DFT results

1. single-layer SnTe with the SnS-type structure, εxx = εyy = -1%, geometry optimized from a polar structure: HSE06 on r2SCAN+rVV10 geometries (remark: not checked against measurements) in-plane dipole moment per unit area (2D polarization) 182 pC/m, effective charge per metal atom averaged over the polar displacement 6.9 e
2. an SnS-type monolayer of GeS, at +4% strain along the zigzag axis with the other axis held, relaxed from a polar start: HSE06 on r2SCAN+rVV10 geometries (remark: not checked against measurements) in-plane dipole moment per unit area (2D polarization) 506 pC/m, effective charge per metal atom averaged over the polar displacement 3.8 e
3. single-layer GeSe with the SnS-type structure, zigzag-direction strain of -2%, laterally clamped, geometry optimization from a polar state: r2SCAN+rVV10 (remark: not checked against measurements; the polarization's branch is taken from another method) in-plane dipole moment per unit area (2D polarization) 515 pC/m, effective charge per metal atom averaged over the polar displacement 4.8 e